Computed values

r2SCAN+D3(BJ) predicts that a sheet of SbInSeTe2 [R3m] (2 layers) (remark: doubtful) has a VBM depth below vacuum of 4.4 eV.
GGA-PBEsol predicts that a ZrSnO4(001) slab [C2/c, No. 15] (7.6 Å slab) has a VBM depth below vacuum of 6.5 eV.